DFT results

[r2SCAN+rVV10] bare c-TaN(100) (distorted), bis(ethylcyclopentadienyl)ruthenium adsorbed, slab cell with a surface area of 1.54 nm² (remark: a structure isn't fully relaxed; the ideal slab's distortion is peculiar to this cell): shortest distance from the molecule's H to the surface's Ta = 2.38 Å, net Bader charge of the adsorbed molecule = -0.04 e